Calculated properties

| compound | symmetry | case | method | remark | result |
|---|---|---|---|---|---|
| Si(111):H (one H atop each top-layer Si atom) at an added H coverage of 5.2 per nm² | - | reaction 1/2 H2(g) → H(surface), 1.15 nm² cell | RPBE//r2SCAN+rVV10 | r2SCAN+rVV10 missed its lab check on metals; a rebuilt layer, which a real surface needn't reach | mean reaction energy (from zero up to this coverage) 0.17 eV; mean reaction energy (from 3.5 per nm² up to this coverage) -0.18 eV |
| the gas-phase dissociation IrF3(NH2) → IrF3 + NH2 | - | - | B2GP-PLYP-D3(BJ)//ωB97X-D3(BJ) | not checked against measurements | bond dissociation energy at 0 K 3.14 eV |
| gas-phase dissociative electron attachment e⁻ + GeMe2(vinyl) → GeMe2 + C2H3⁻ | - | - | ωB97M-V//ωB97X-D3(BJ) | not checked against measurements; a structure keeps a stray imaginary mode | thermochemical threshold energy at 0 K 1.70 eV |
| Pt | Fm-3m, no. 225 | A-type step on the (111) surface, unreconstructed, one layer high, from the vicinal (557) surface with terraces 13.6 Å wide | r2SCAN+rVV10 on rescaled PBEsol geometries | run without spin, though a magnetic state lies lower; rough, as it depends on the slab's thickness; such dipoles came out smaller than the few measured ones | step dipole moment per period (positive if it lowers the work function) 0.085 D |
| isolated neutral Mg–Fe atom pair | - | lowest electronic state found, relative to the separate atoms | scalar-relativistic r2SCAN | not checked against measurements | interaction energy (0.45 Å apart) 855.5 eV; interaction energy (0.5 Å apart) 626.3 eV; interaction energy (0.6 Å apart) 361.1 eV; interaction energy (0.7 Å apart) 224.4 eV; interaction energy (0.8 Å apart) 143.0 eV; interaction energy (0.9 Å apart) 90.05 eV |
| amorphous In-Ga-Zn-O (In:Ga:Zn = 5:1:6) | - | Zn atom (bonded to 4 O; 3.48 Å from the defect) at an O vacancy holding one H (charge +1; as H on metal; the missing O was bonded to 1 In, 1 Ga and 2 Zn; nearest metals Ga at 1.8 Å, Zn at 2.0 Å, In at 2.1 Å, Zn at 2.7 Å and Zn at 3.0 Å) | LAK on r2SCAN geometries | such values missed their lab check; a learned potential made the glass | quadrupole coupling C_Q of ⁶⁷Zn 21.5 MHz |
| clean W(110) surface | - | reaction MoO2Cl2 → MoO2Cl* + Cl*, 1.13 nm² cell | RPBE//r2SCAN+rVV10 | not checked against measurements | reaction energy (from the separated reactants to the adsorbed products, with the surface annealed) -3.40 eV |
| gaseous InF3(CO) | - | name: carbonyltrifluoroindium | binary-encounter-Bethe (BEB) theory on Hartree-Fock orbitals with an ωB97M-V threshold | not checked against measurements | total electron-impact ionization cross section at 15 eV 0.102 Å²; total electron-impact ionization cross section at 20 eV 1.01 Å²; total electron-impact ionization cross section at 30 eV 3.51 Å²; total electron-impact ionization cross section at 50 eV 6.60 Å²; total electron-impact ionization cross section at 70 eV 7.99 Å²; total electron-impact ionization cross section at 100 eV 8.69 Å² |
| underdense amorphous InGaZnO4 of density 5.53 g/cm³ | - | O atom (neighbours In at 2.07 Å (which has 4 O), In at 2.13 Å (5 O), In at 2.13 Å (5 O); 2.58 Å from the defect) at an O vacancy holding one H (charge 0; as H on metal; the missing O was bonded to 3 In and 1 Ga; nearest metals In at 1.9 Å, Zn at 2.1 Å, In at 2.3 Å, Ga at 3.0 Å and Ga at 3.5 Å) | HSE06 on r2SCAN geometries | not checked against measurements; a learned potential made the glass; this form is never the stable one in HSE06 | isotropic ¹⁷O hyperfine coupling -103 MHz; principal ¹⁷O hyperfine value (smallest in size) -91.0 MHz; principal ¹⁷O hyperfine value (middle in size) -92.0 MHz; principal ¹⁷O hyperfine value (largest in size) -125 MHz |
| F_i at the (211) twin in C11b MoSi2 | - | one solute atom per 0.85 nm² | r²SCAN | not checked against measurements | segregation energy from an interstitial site in bulk MoSi2 (negative if bound) (most stable site) -3.06 eV |
| B-substituted wurtzite GaN (4.17% cation-site substitution) | - | (0001) film at -1% biaxial strain, one quasi-random Ga46B2N48 cell, single domain | r2SCAN+rVV10 | - | clamped-ion piezoelectric constant e33 -0.90 C/m²; internal-strain part of the piezoelectric constant e33 1.52 C/m²; clamped-ion elastic constant C33 497 GPa |
| O interstitial solute at the 70° (10 -6 -4 1)/(8 -6 -2 -9) asymmetric GB in hcp-Ru | - | site ranked 85 of 137 from the most stable by a learned potential, 0.99 solute atoms per nm² | GGA-PBEsol | not checked against measurements | segregation energy from its most stable site in bulk Ru (negative if bound) -0.92 eV |